First-principles data

In3GaSe4, nanosheet
functional: GLLB-SC
calculated electronic band gap: 2.92 eV

indium vanadate-I
functional: PBEsol
smallest separation between any indium atom and another atom: 2.089 angstrom

Ge2Si (C2/m)
functional: PBE
compression modulus: 69 GPa

NbSn2SSe5, nanosheet, in-plane strain: -1%, biaxial
functional: PET-OMat-S (machine-learned potential)
E_strain: 1.664 meV/atom
mean in-plane stress (σxx + σyy)/2 (negative in compression): -0.644 N/m

rock-salt lead(II) selenide
functional: optB88-vdW
calculated direct band gap: 0.495 eV
lab value: smallest direct gap = 0.29 eV (rocksalt, 300 K)

Na3SI (Pm-3m)
functional: PBE
formation energy per atom: -1.16 eV/atom

WMo3N4 (C2/m), -1.5% uniaxial strain along [010]
functional: r2SCAN
N(E) within ~0.2 eV of EF: 0.426 states/eV per atom
E_strain: 3.975 meV/atom
uniaxial stress σ (positive in tension): -8.103 GPa

Cu2ZnSnO4 (P4mm), 2 GPa
functional: PBE+D3(BJ)
atomic volume: 12.9 Å³/atom